{"formula": "Ga7AlMo8O32", "sg": "#42", "xc": "r²SCAN+U", "bulk elastic modulus [GPa]": 222}
{"formula": "bismuth tungsten oxide (Bi2WO6)", "sg": "#12", "xc": "r²SCAN", "interband spacing to the next-higher band at the electron band edge [eV]": 0.18, "minimum VB1–VB2 splitting over states near the VBM [eV]": 0.03, "minimum eigenvalue of the hole effective-mass tensor [m_e]": 1.06, "largest principal effective mass of holes [m_e]": 21.51, "magnitude of the exchange splitting of the valence band edge [eV]": 0.00, "separation ΔE between the top valence band and the next lower band at the hole band edge [eV]": 0.17}
{"formula": "TiTa8", "sg": "#139", "xc": "r²SCAN+rVV10", "enthalpy of formation [eV per atom]": 0.0}
{"formula": "ScGeTe4(010) surface", "sg": "#36", "xc": "r²SCAN+D4", "vacuum work function [eV]": 5.1}
{"formula": "Ca2Al3Si", "sg": "#191", "xc": "r²SCAN", "bulk elastic modulus [GPa]": 50}
{"formula": "ilmenite-type zinc metagermanate", "sg": "#148", "xc": "HSE06", "calculated minimum vertical gap between the valence and conduction bands [eV]": 4.61}
{"formula": "SrPt5", "sg": "P6/mmm", "case": "(20-21) surface", "xc": "r²SCAN", "γ_surf [J m-2]": 1.6}
{"formula": "Zr2CuSb3", "sg": "P-4m2", "xc": "PBEsol", "enthalpy of formation [eV per atom]": -0.5}